Simulation summary

## cubic intermetallic Nd$_{4}$MgIr(111) in F$\bar{4}$3m, cubic, outermost layer 3 Nd, subsurface Mg and, on the other side, outermost layer 3 Nd, subsurface Mg$_{3}$Ir
r2SCAN results
mean surface energy: 0.95 J/m²
mean tensile surface stress averaged over directions: 0.7 N/m